Calculated properties

CsRbPd2Te4 (No. 13) by r2SCAN+rVV10 → density 5.57 g/cm³, energy above competing phases 43 meV/atom, cohesive energy 3.27 eV/atom